{"formula": "CaPd₂Sb", "sg": "Pnma", "xc": "r2SCAN", "nearest neighbours (Pd–Sb) [Å]": 2.63, "nearest neighbours (Ca–Pd) [Å]": 3.10}
{"formula": "C₄H₅IN₄O₂", "sg": "P1̄", "xc": "r2SCAN+rVV10", "nearest neighbours (C–H) [Å]": 1.09, "nearest neighbours (O–N) [Å]": 1.23, "nearest neighbours (N–N) [Å]": 1.30, "nearest neighbours (C–N) [Å]": 1.35, "nearest neighbours (C–I) [Å]": 2.06}